DFT results

the reactant complex of the gas-phase reaction HfI4 + SiH(NH2)3 → HfHI3 + SiI(NH2)3, singlet; second reactant: a molecular model of a hydride on nitride; surface modeled: silicon nitride by ωB97X-D3(BJ) => entropy relative to the separated reactants at 298 K and 1 bar -176.5 J/(mol K), hafnium–nitrogen interatomic distance for the additional bond joining the reactants 2.34 Å, Hf-N Mayer bond order (extra bond between the reactants) 0.46, hafnium–silicon interatomic distance for the additional bond joining the reactants 2.99 Å, Hf-Si Mayer bond order (extra bond between the reactants) 0.22, total Hirshfeld charge of the reactant 1 fragment -0.28 e
gas-phase SiBr4 + Al(CH3)3 ligand-exchange product complex before dissociation into SiBr3CH3 and Al(CH3)2Br, calculated as a singlet by ωB97X-D3(BJ) => entropy relative to the separated reactants at 298 K and 1 bar -155.2 J/(mol K), bromine–aluminum interatomic distance for the additional bond joining the reactants 2.71 Å, Br-Al Mayer bond order (extra bond between the reactants) 0.32, total Hirshfeld charge of the reactant 1 fragment -0.01 e
reactant complex of the gas-phase oxidative addition Ir(Me-amd)(CO) + NH3 → IrH(Me-amd)(NH2)(CO), singlet; Me-amd: N,N'-dimethylacetamidinate by ωB97X-D3(BJ) => entropy relative to the separated reactants at 298 K and 1 bar -150.5 J/(mol K), total Hirshfeld charge of the reactant 1 fragment -0.29 e
reactant complex of the gas-phase abstraction Ru(CH3)Cp(CO)2 + H → Ru(CH2)Cp(CO)2 + H2, in the doublet electronic state by ωB97X-D3(BJ) => entropy relative to the separated reactants at 298 K and 1 bar -65.1 J/(mol K), total Hirshfeld charge of the reactant 1 fragment -0.01 e, integrated spin density on the atoms of reactant 1 0.02
intermediate in the gas-phase formation of ZrHF3 and BH2F from ZrF4 and BH3 via ligand exchange, S = 0, new bonds formed and old bonds not yet broken by ωB97X-D3(BJ) => entropy relative to the separated reactants at 298 K and 1 bar -131.9 J/(mol K), zirconium–boron interatomic distance for the additional bond joining the reactants 2.40 Å, Zr-B Mayer bond order (extra bond between the reactants) 0.31, zirconium–hydrogen interatomic distance for the additional bond joining the reactants 2.23 Å, Zr-H Mayer bond order (extra bond between the reactants) 0.20, total Hirshfeld charge of the reactant 1 fragment 0.07 e
the reactant complex of the gas-phase oxidative addition Ru(C6H6) + CH3CH2I → Ru(C2H5)(C6H6)I, triplet by ωB97X-D3(BJ) (ωB97X-V for some structures) => entropy relative to the separated reactants at 298 K and 1 bar -133.0 J/(mol K)
entrance-channel complex of the gas-phase Ga(CH3)3 + H2O2 → Ga(CH3)2(OOH) + CH4 protolysis, calculated as a singlet by ωB97X-D3(BJ) => entropy relative to the separated reactants at 298 K and 1 bar -147.8 J/(mol K), total Hirshfeld charge of the reactant 1 fragment -0.15 e
reactant complex for MoCl5 + Si(NH2)4 → Mo(NHSi(NH2)3)Cl4 + HCl in the gas phase, doublet; second reactant: a molecular model of an amino group; surface modeled: silicon nitride by ωB97X-D3(BJ) => entropy relative to the separated reactants at 298 K and 1 bar -179.3 J/(mol K), total Hirshfeld charge of the reactant 1 fragment -0.17 e, integrated spin density on the atoms of reactant 1 1.00